Simulation summary

rVV10 predicts that PdSe2Br6 (space group P-1) has an incompressibility of 16 GPa.
LDA predicts that Bi2GeSb2Te7 (space group P-3m1) has an incompressibility of 43 GPa.
r2SCAN predicts that CoWAs2 (space group P63/mmc) has an incompressibility of 193 GPa.
HSE06 gives Pt5InGe (space group P4/mmm) an incompressibility of 212 GPa.
PBEsol gives RaNiCl6 (space group R-3m) an incompressibility of 27 GPa.
SevenNet-l3i5 (machine-learned potential) predicts that AsBr4Rb (space group C2) has an incompressibility of 5 GPa.
EAM (force field) gives MoPdTi2 (space group P4/mmm) an incompressibility of 158 GPa.
PBEsol predicts that AsBiO4 (space group I4_1/amd) has an incompressibility of 118 GPa.
PBEsol predicts that GaYZn4 (space group Cmmm) has an incompressibility of 88 GPa.
vdW-DF2 gives CoF6Mn (space group R-3) (remark: not the ground state) an incompressibility of 36 GPa.
PET-MAD-S 1.6 (machine-learned potential) predicts that CuGa2Sc (space group Cmcm) has an incompressibility of 98 GPa.
SevenNet-l3i5 (machine-learned potential) gives CsY2Br7 (space group Cmmm) an incompressibility of 24 GPa.